Calculations on PdPtSi4 [Fdd2] with HISS yield a formation energy referenced to the Pnnm phases of PtSi2 and PdSi2 of 3.021 meV/atom.